DFT results

| compound | symmetry | method | result |
|---|---|---|---|
| FeRuRhSn | F-43m | r2SCAN meta-GGA | number of electrons in occupied 3d states per Fe atom 6.4; iron 3d band centre (filled states only, Fermi level at zero) -4.15 eV; number of electrons in occupied 4d states per Ru atom 7.6; ruthenium 4d band centre (filled states only, Fermi level at zero) -2.80 eV; number of electrons in occupied 4d states per Rh atom 8.5; rhodium 4d band centre (filled states only, Fermi level at zero) -3.32 eV |
| ZrVRh6 | P4/mmm | r2SCAN meta-GGA | interband imaginary permittivity ε″ at 3 eV 24; interband imaginary permittivity ε″ at 5 eV 8.6 |